optB88-vdW//rev-vdW-DF2 run on elementary step Al(CH₃)Cl₂* + * → Al(CH₃)Cl* + Cl* on Cu(111) (remark: the same calculation in rev-vdW-DF2 missed its lab check) finished: activation barrier from the adsorbed reactant = 0.30 eV, energy of the transition state relative to the gas-phase reactant = -0.94 eV
HSE06 (relaxed in HSE06) run on one N atom replacing one O atom in amorphous In-Ga-Zn oxide (In:Ga:Zn atomic ratio 1:1:4), O site with Ga–O = 1.82 Å and Zn–O = 1.90, 1.94 Å before defect formation (remark: a learned potential made the glass; not checked against measurements, and a related check on crystals missed; the RPA puts such levels lower in energy; one site in one model) finished: transition level below conduction band (+1/-1) = 0.73 eV
DFT-r2SCAN run on monoclinic ZrO2 (P21/c), Gd on Zr's site finished: Bader charge of the Gd atom (defect charge -1) = 2.19 e
HISS run on unsaturated bond on a Si atom bonded to three C atoms, close to the interface of Al₂O₃ on 4H-SiC(0001), 0.9 Å into the 4H-SiC from interface 1, the Si face, (0001), of 4H-SiC against Al2O3, total charge 0, reaction: Si• + H2 → Si-H + H (remark: one path at one site in one model; a doubtful saddle; no saddle lies above both ends; the same calculation in HSE06 missed its lab check) finished: energy of the transition state relative to the neutral dangling bond alone and H2 in the gas = 1.13 eV
HSE06 ΔSCF run on Al₂O₃/Al₀.₂₅Ga₀.₇₅N(0001) stack, O atom (bonded to 3 Al at 1.82 to 1.95 Å; 5.2 Å from the defect's centre; 3.3 Å into the amorphous Al2O3 from the interface at the Ga face (0001) of Al0.25Ga0.75N) at an O vacancy (charge +2; 4.8 Å into the amorphous Al2O3 from the interface at the Ga face (0001) of Al0.25Ga0.75N) in a stack (remark: atoms' shifts narrowly missed their lab check; one small model of the interface; the glass has partly ordered; includes a wider rearrangement of the stack) finished: core-level O 1s binding-energy shift (relative to the same atom without the defect) = 1.24 eV
r2SCAN+rVV10 run on HfO₂ with the monoclinic P21/c structure, Sc acceptors on 6.25% of the cation sublattice, O-site vacancies (1.56%) providing charge compensation, coherent with the (111) plane of the polar phase at +2% biaxial strain, in its own most stable orientation, one SQS supercell (Hf₃₀Sc₂O₆₃) finished: effective coordination number of Sc = 6.1, mean bond length of Sc = 2.123 Å, effective coordination number of Hf = 6.6, mean bond length of Hf = 2.120 Å, effective coordination number of O = 3.4, mean bond length of O = 2.118 Å
ωB97X-D3(BJ) run on post-reaction complex for the gas-phase ligand metathesis Ga(CH₃)₃ + AlH₃ → GaH(CH₃)₂ + AlH₂(CH₃), singlet spin state finished: Ga-C distance (bond that the reaction breaks) = 3.90 Å, Ga-C Mayer bond order (bond that the reaction breaks) = 0.00, Al-H distance (bond that the reaction breaks) = 1.74 Å, Al-H Mayer bond order (bond that the reaction breaks) = 0.50, Ga-H distance (bond that the reaction forms) = 1.76 Å, Ga-H Mayer bond order (bond that the reaction forms) = 0.43
transition-state theory on ωB97M-V//r2SCAN+rVV10 run on amorphous SiO₂ with 4.1 OH/nm², HfCl4 adsorbed on a full inhibitor layer of 1,2,4-triazole (bound by triazole + OH* → C2H2N3* + H2O; 3.4 per nm²), less one molecule per cell,, surface cell area 1.45 nm² (remark: not checked against measurements; one patch of a glass that a learned potential made; the slab has a lower form; with estimated vibrations) finished: Arrhenius activation energy of molecular desorption (250 °C) = 1.79 eV, log10 of the rate constant of molecular desorption in s⁻¹ (150 °C) = -2.7, log10 of the rate constant of molecular desorption in s⁻¹ (250 °C) = 1.4, log10 of the rate constant of molecular desorption in s⁻¹ (350 °C) = 4.2
rev-vdW-DF2 run on the reaction MoOCl3(g) + 3/2 H2(g) → Mo(s) + 1/2 O2(g) + 3 HCl(g) (remark: this method missed its lab check, putting depositions too far uphill) finished: electronic reaction energy = 2.85 eV, reaction free energy with each gas at 1 bar (200 °C) = 2.34 eV, reaction free energy with each gas at 1 bar (300 °C) = 2.23 eV, reaction free energy with each gas at 1 bar (400 °C) = 2.13 eV
rev-vdW-DF2 run on stepped Rh(211) with one Rh atom at a depth of 2.2 Å replaced by Cu finished: height of Cu above the clean surface's top atoms = -2.29 Å, displacement of Cu from the lattice site = 0.06 Å, distance from Cu to the nearest Rh = 2.61 Å, Bader charge of Cu = 0.23 e, largest displacement of a host atom = 0.05 Å
DFT-PBEsol run on wurtzite Al0.67Sc0.33N with B on 8.33% of the cation sites, (0001) film at 0% biaxial strain, one quasi-random Al28Sc16B4N48 cell (remark: not checked against measurements) finished: longitudinal sound speed along c at open circuit = 7.78 km/s
PW6B95-D3(BJ)//ωB97X-D3(BJ) run on bimolecular gas-phase insertion step SiH₂ + SiH₂I₂ → SiH₃SiHI₂ finished: reaction enthalpy at 298 K = -242.7 kJ/mol
r2SCAN+rVV10//rev-vdW-DF2 run on surface reaction Ta(NH₂)Br₃(a) → Ta(NH₂)Br₂(a) + Br(a) on the N termination of ε-TaN(101̄1) (remark: this method puts whole depositions too far uphill) finished: reaction energy (each species adsorbed separately) = -0.69 eV
rev-vdW-DF2//r2SCAN+rVV10 run on O₃ on clean Ge(100)-p(2×2) with buckled dimers, coverage 0.78 per nm², reacted: split into O (on Ge) and O2 (on Ge), 1 O-O bond opened (remark: the same calculation in r2SCAN+rVV10 missed its lab check; other products may be lower) finished: reactive adsorption energy from the gas (negative if exothermic) = -5.81 eV
DFT-r2SCAN run on α-aluminium oxide (#167), Na interstitial (remark: a lower state may be missing) finished: unpaired electrons (charge +1) = 0.0, unpaired electrons (charge 0) = 1
scalar-relativistic r2SCAN run on isolated neutral Lu–Pt diatomic system, for the lowest state found, signed by the polarity of the platinum end finished: dipole moment (0.45 Å apart) = -1.69 D, dipole moment (0.5 Å apart) = -2.20 D, dipole moment (0.6 Å apart) = -2.44 D, dipole moment (0.7 Å apart) = -5.15 D, dipole moment (0.8 Å apart) = -4.34 D, dipole moment (0.9 Å apart) = -4.08 D
HSE06 (partly with r2SCAN force constants) + T-matrix and Boltzmann transport run on rock salt magnesia, Mg-site Rh, defect charge +1, carrier-phonon scattering not included (remark: the same calculation in r2SCAN missed its lab check on dopants that give free carriers; the defect's scattering is probably a little low) finished: lattice thermal conductivity at 300 K (1e17 defects/cm³) = 54.8 W/(m K), lattice thermal conductivity at 300 K (1e18 defects/cm³) = 54.7 W/(m K), lattice thermal conductivity at 300 K (1e19 defects/cm³) = 53.0 W/(m K), lattice thermal conductivity at 300 K (1e20 defects/cm³) = 43.1 W/(m K), lattice thermal conductivity at 300 K (1e21 defects/cm³) = 21.4 W/(m K)
ωB97M-V/SMD//B3LYP-D4 with 12 explicit outer waters run on [Ru(H₂O)₆]^2+ + C₆H₅N₃ <=> [Ru(C₆H₅N₃)(H₂O)₅]^2+ + H₂O (aqueous), ligand, in any protonation state: benzotriazole (remark: this method missed its lab check; the method's mean absolute error on like measurements is 1.8 log units; a structure keeps a stray imaginary mode) finished: log10 of the binding constant at 25 °C = 7.7, standard Gibbs energy of reaction at 25 °C = -43.8 kJ/mol
LAK ΔSCF on r2SCAN geometries run on amorphous In-Ga-Zn oxide (In:Ga:Zn = 4:1:1), metal with a share of the trapped electrons at an O vacancy (charge 0) (remark: not checked against measurements; a learned potential made the glass; some sites may ionize in a larger cell; some sites aren't minima in HSE06; some sites include a lasting rearrangement of the glass) finished: core-level In 3d binding-energy shift (relative to its element's mean in the defect-free film, mean over 16 sites where that is In) = -0.33 eV, core-level In 3d binding-energy shift (relative to its element's mean in the defect-free film, lowest of 16 sites where that is In) = -0.64 eV, core-level In 3d binding-energy shift (relative to its element's mean in the defect-free film, highest of 16 sites where that is In) = 0.02 eV, scatter (1σ) of the core-level In 3d binding-energy shift (over 16 sites where that is In) = 0.22 eV, core-level In 3d binding-energy shift (relative to its element's mean in the defect-free film, mean over the 11 sites where it's bonded to 4 O) = -0.39 eV, core-level In 3d binding-energy shift (relative to its element's mean in the defect-free film, mean over the 3 sites where it's bonded to 5 O) = -0.16 eV
rev-vdW-DF2//r2SCAN+rVV10 run on N-adatom 2×2 surface of GaN(0001), covered with H, reaction AlCH3(g) → AlCH3* (adsorption of a growth species), 1.05 nm² supercell (remark: not checked against measurements; a bond of the slab itself opens; includes a rearrangement of the surface) finished: adsorption energy (negative if bound) = -2.91 eV
HSE06 on r2SCAN geometries run on a-In-Ga-O (cation ratio In:Ga = 1:2), O vacancy holding one H (charge 0; as H on metal; the missing O was bonded to 2 In and 1 Ga; nearest metals Ga at 1.6 Å, In at 2.2 Å, In at 2.7 Å, Ga at 3.1 Å and Ga at 3.4 Å) (remark: not checked against measurements; a learned potential made the glass; this form is never the stable one in HSE06) finished: standard deviation of the whole ESR pattern from In, Ga and H hyperfine splittings = 937.1 mT, standard deviation of the whole ESR pattern from In, Ga and H hyperfine splittings (without the nucleus that adds most) = 29.8 mT, participation ratio of the spin (as a share of a cell of about 180 atoms) = 0.022
B3LYP-D4/C-PCM run on intermediate in the aqueous cleavage of the Si-O bond of Si(CH3)(OH)2-OSiH3 (a cluster model of a low-k organosilicate) by H2SO4, 3 further explicit waters, etchant at 1 mol/L, its parts already together, associative path; at this point: adduct finished: Si-O distance (bond to the leaving group) = 1.640 Å
ωB97M-V//ωB97X-D3(BJ) run on dissociation of GeOCl₂⁻ into GeCl₂⁻ and O in the gas phase (remark: not checked against measurements) finished: dissociation energy at 0 K = 4.33 eV
PBE0-D3(BJ)//ωB97X-D3(BJ) run on gaseous AlMe(NiPr2), name: (diisopropylamido)(methyl)aluminium (remark: not checked against measurements) finished: vertical ionization energy = 6.86 eV, adiabatic ionization energy = 5.51 eV, vertical electron affinity = 0.52 eV, adiabatic electron affinity = 0.87 eV, anion vertical detachment energy = 1.16 eV
r2SCAN-D4/SMD//B3LYP-D4 run on aqueous-phase Ge–Ge cleavage reaction of GeH(GeH₃)F-GeH₃ (a cluster model for Ge) with F⁻, 3 extra explicit H2O, [etchant] = 1 M, associative pathway (remark: this method missed its lab check) finished: Gibbs energy of the reactant complex relative to the separated reactants (25 °C) = 35.0 kJ/mol, Gibbs energy of the first intermediate relative to the separated reactants (adduct, 25 °C) = 19.5 kJ/mol, Gibbs energy of the third transition state relative to the separated reactants (H transfer, 25 °C) = 111.2 kJ/mol, Gibbs energy of the product complex relative to the separated reactants (25 °C) = 14.0 kJ/mol
rev-vdW-DF2 run on clean Si0.75Ge0.25(001)-2×1, band of the antisymmetric deformation of SiH3 bonded to Si (2 modes per cell) at the reacting site after the step SiH4(g) → SiH3* + H* (at the two atoms of one dimer (bare Si and bare Si)), 2.4 nm² surface cell (remark: not checked against measurements; the product may have lower forms) finished: infrared intensity (per cell, field normal to the surface) = 4.5 km/mol
r2SCAN-D4//ωB97X-D3(BJ) run on gas-phase dissociative ionization e⁻ + InH(NEt2) → In(NEt2) + H⁺ + 2 e⁻ (remark: not checked against measurements) finished: thermochemical threshold energy at 0 K = 14.74 eV
DFT (LDA) run on parallel-stacked bilayer WS₂ along the AbA BcB → AbA CaC sliding path, at 2 GPa vertical pressure, sites listed from the bottom up, capitals for anions (remark: not checked against measurements) finished: lattice constant (fixed at the lone layer's) = 3.131 Å, change in the electrostatic potential step (vacuum above minus below) = 228.2 mV, switchable 2D polarization (half the magnitude of the change in the vertical dipole per area) = 1.010 pC/m, sliding barrier = 31.50 meV per unit cell, sliding barrier per area = 3.711 meV/Å², peak interlayer shear stress = 1042 MPa
transition-state theory on rev-vdW-DF2//r2SCAN+rVV10 run on amorphous HfO₂ with 6.7 OH/nm², reaction O-H* + HfCp2Me2 → O-Hf(C5H5)2Me* + CH4 (HfCp2Me2 = bis(cyclopentadienyl)dimethylhafnium) at a full inhibitor layer of trimethoxy(propyl)silane (bound by Si(nPr)(OMe)3 + H* → SiC5H13O2* + CH4O; 2.5 per nm²), supercell area 1.19 nm², p_gas = 10 Pa (remark: not checked against measurements; from a constrained structure, not a true saddle; one patch of a glass that a learned potential made; the final products' energy is unknown; with estimated vibrations) finished: log10 of the net rate per site in s⁻¹, ignoring competing reactions (150 °C) = -42.8, log10 of the net rate per site in s⁻¹, ignoring competing reactions (250 °C) = -35.1, log10 of the net rate per site in s⁻¹, ignoring competing reactions (350 °C) = -29.9
DD-PBE0 on HSE06 geometries run on hexagonal lanthanum(III) oxide, defect pair of an O vacancy and an O vacancy, charge -3, spin 3/2, on the O site with 4 La at a mean 2.39 Å and the O site with 4 La at a mean 2.39 Å, about C2h symmetry, nucleus: O with 4 La at 2.34 to 2.44 Å, 4.65 Å from the atom with the most spin, mean of 4 alike (remark: the ground state is unsure; the sign means little, as η is near 1) finished: quadrupole coupling eQVzz/h of ¹⁷O = -0.55 MHz
DFT-HSE06 run on zinc blende indium(III) phosphide (#216), native P interstitial, most stable geometry for each charge state finished: lowest principal value of the elastic dipole (positive if it expands the crystal) (charge +1, Fermi level at the valence band top) = 3.6 eV, middle principal value of the elastic dipole (positive if it expands the crystal) (charge +1, Fermi level at the valence band top) = 9.0 eV, highest principal value of the elastic dipole (positive if it expands the crystal) (charge +1, Fermi level at the valence band top) = 16.7 eV
DFT-HSE06 run on 4H-silicon carbide (#186), defect pair of Si-site As and a native C interstitial, 4H polytype, charge 0, spin 1/2, on the hexagonal site of Si, about Cs symmetry, nucleus: C with 1 C at 1.40 Å and 3 Si at 1.83 to 1.88 Å, 1.4 Å from the atom with the most spin finished: isotropic ¹³C hyperfine coupling a = -4.28 MHz, axial ¹³C hyperfine coupling b (A∥ = a + 2b) = 13.0 MHz, net spin on the atom (in its Voronoi cell) = 0.132 electrons, net s spin on the atom (in its PAW sphere) = 0.001 electrons, net p spin on the atom (in its PAW sphere) = 0.058 electrons